| Crystal | Case | Functional | Remark | Minimum He ion energy to give the threshold recoil [eV] | Minimum Ne ion energy to give the threshold recoil [eV] | Minimum Ar ion energy to give the threshold recoil [eV] | Minimum Kr ion energy to give the threshold recoil [eV] | Minimum Xe ion energy to give the threshold recoil [eV] | Minimum electron energy to give the threshold recoil [keV] |
|---|---|---|---|---|---|---|---|---|---|
| initially bare cubic TaN(100), then modified (added Cl: 10.4 per nm²) | recoil ejection of Cl from the surface, kick along the outward normal to the Cl atom, which has 1 Cl-Ta bond to the surface and is outermost, 0.77 nm² cell at 0 K | r2SCAN molecular dynamics | not checked against measurements; may be off, as the trajectory didn't conserve energy well; the fragment may still share charge with the slab where its flight was stopped; r2SCAN probably overstates the slab's magnetism; from the kinematics of one elastic head-on hit from behind, so not a sputtering threshold | 14.0 | 5.52 | 5.13 | 6.11 | 7.63 | 76.8 |
| amorphous HfO2 with 6.7 OH per 100 Å², then with 3.3 OH per 100 Å² replaced by Br | recoil ejection of Br from the surface, kick along the outward normal to the Br atom, which has 2 Br-Hf bonds to the surface and lies 2.00 Å below the highest atom, 1.19 nm² cell at 0 K | r2SCAN molecular dynamics | not checked against measurements; it probably comes clear as an ion, and the cost of making it neutral is counted; a learned potential made the glass; from the kinematics of one elastic head-on hit from behind, so not a sputtering threshold | 34.1 | 9.61 | 6.96 | 6.19 | 6.58 | 190 |